Formula & System & Method & Remark & Reaction energy of ligand uptake [eV] \\
\hline
fluorinated (1̄11)-oriented slab of monoclinic ZrO₂ with 18.0 × 10¹⁴ fluorine atoms per cm² & reaction Zr* + F* + CH3SH(g) → Zr(SCH3)* + HF(g) at a top Zr atom (originally bonded to 6 F; already out on the surface, 6.4 Å from its lattice site), with surface reconstruction, 1.33 nm² surface cell & rev-vdW-DF2//r2SCAN+rVV10 & not checked against measurements; the surface has many rebuilt forms, and lower ones may exist; the surface is metastable, as it has a lower form & 0.87 \\
(010) YF₃ & reaction YBr* + F* + SiBr4(g) → YBr2* + SiFBr3(g) at a top Y atom (originally bonded to 8 F), 1.66 nm² slab cell & HSE06-D3(BJ)//r2SCAN+rVV10 & not checked against measurements & -0.50 \\
fluorinated α-Al₂O₃(0001) with 10.2 F/nm² & reaction AlI* + F* + HI(g) → AlI2* + HF(g) at a top Al atom (originally bonded to 3 F and 3 O), with surface reconstruction, 1.37 nm² surface cell & RPBE//r2SCAN+rVV10 & not checked against measurements; a state may be metastable; the surface has many rebuilt forms, and lower ones may exist & 0.74 \\
BaF2(111) & reaction Ba(OCH3)* + F* + Si(CH3)3(OCH3)(g) → Ba(OCH3)2* + SiF(CH3)3(g) at a top Ba atom (originally bonded to 7 F), 1.48 nm² cell & HSE06-D3(BJ)//r2SCAN+rVV10 & not checked against measurements & 0.30 \\
α-AlF₃(011̄2) with one extra AlF₃ formula unit & reaction Al(tfac)* + F* + Htfac(g) → Al(tfac)2* + HF(g) (tfac = trifluoroacetylacetonate) at the added Al atom (originally bonded to 5 F), 1.92 nm² slab cell & rev-vdW-DF2//r2SCAN+rVV10 & not checked against measurements; a state may be metastable & -0.72 \\
bare (010) surface of β-Ga₂O₃ & reaction Ga* + iPrOH(g) → Ga(OiPr)* + H* (on O) at a top Ga atom (originally bonded to 3 O), 1.37 nm² slab cell & RPBE//r2SCAN+rVV10 & not checked against measurements; a state may be metastable; the surface is metastable, as it has a lower form & -2.33 \\
GaF3(01-12) with one added GaF3 unit & reaction Ga* + NH3(g) → Ga(NH3)* at the added Ga atom (originally bonded to 6 F), 2.01 nm² cell & rev-vdW-DF2//r2SCAN+rVV10 & not checked against measurements & -1.85 \\
HfF4(100) & reaction Hf(OH)* + F* + H2O(g) → Hf(OH)2* + HF(g) at a top Hf atom (originally bonded to 6 F), 1.52 nm² cell & HSE06-D3(BJ)//r2SCAN+rVV10 & not checked against measurements & 0.25 \\
β-PbF₂(111) slab & reaction Pb* + F* + SiBr4(g) → PbBr* + SiFBr3(g) at a top Pb atom (originally bonded to 7 F), 1.35 nm² slab cell & RPBE//r2SCAN+rVV10 & not checked against measurements; may include a rearrangement of the surface & 0.14 \\
ZnF2(110) & reaction Zn* + F* + H2O(g) → Zn(OH)* + HF(g) at a top Zn atom (originally bonded to 5 F), 1.65 nm² cell & ωB97M-V//r2SCAN+rVV10 & not checked against measurements & 0.03 \\
ScF3(100) at its fivefold site & reaction ScI* + F* + SiI4(g) → ScI2* + SiFI3(g) at a top Sc atom (originally bonded to 5 F), 1.62 nm² cell & HSE06-D3(BJ)//r2SCAN+rVV10 & not checked against measurements; a state may be metastable; includes a rearrangement of the surface & -0.32 \\
(100) surface of β-ZrF₄ with one ZrF₄ unit added & reaction Zr* + THF(g) → Zr(THF)* at the added Zr atom (originally bonded to 6 F), 1.54 nm² slab cell & RPBE//r2SCAN+rVV10 & not checked against measurements & -0.57 \\
FeF₃(011̄2) at its fivefold site & reaction FeCl* + F* + SiCl4(g) → FeCl2* + SiFCl3(g) at a top Fe atom (originally bonded to 5 F), 1.33 nm² slab cell & ωB97M-V//r2SCAN+rVV10 & not checked against measurements; a state may be metastable & -0.35 \\
(111) CdF₂ & reaction CdI* + F* + HI(g) → CdI2* + HF(g) at a top Cd atom (originally bonded to 7 F), 1.50 nm² slab cell & RPBE//r2SCAN+rVV10 & not checked against measurements; a state may be metastable & -0.70 \\
(110) CuCl & reaction Cu* + Cl* + Hdmae(g) → Cu(dmae)* + HCl(g) (dmae = 2-dimethylaminoethoxide) at a top Cu atom (originally bonded to 3 Cl), 1.60 nm² slab cell & RPBE//r2SCAN+rVV10 & not checked against measurements; the whole slab distorted, so it may not be the real surface & 1.11 \\
clean (111) surface of bixbyite Y₂O₃ & reaction Y(acnac)* + Hacnac(g) → Y(acnac)2* + H* (on O) (acnac = 4-iminopent-2-en-2-olate) at a top Y atom (originally bonded to 5 O), 1.94 nm² slab cell & ωB97M-V//r2SCAN+rVV10 & not checked against measurements; a state may be metastable & -2.42 \\